## InGaZnO4 in a low-density amorphous state at 5.24 g/cm³, O atom (of a hydroxyl; neighbours Zn at 2.05 Å (which has 5 O), In at 2.15 Å (6 O); H at 0.971 Å; 0.97 Å from the defect) at interstitial H (charge -1; as a hydroxyl; nearest metals Zn at 2.7 Å, In at 2.7 Å, Ga at 3.0 Å, Ga at 3.1 Å and In at 3.2 Å)
DFT-r2SCAN results
remark: not checked against measurements; a learned potential made the glass; metals trap two of the electrons, and in HSE06 such forms are almost never as stable as charge +1; includes a lasting rearrangement of the glass; without the cell's charged background, about 0.2 eV higher per unit of positive charge; with the core hole its sign may differ
initial-state O 1s binding-energy shift (relative to its element's mean in the defect-free film): -0.21 eV
initial-state O 1s binding-energy shift (relative to the same atom without the defect): -0.10 eV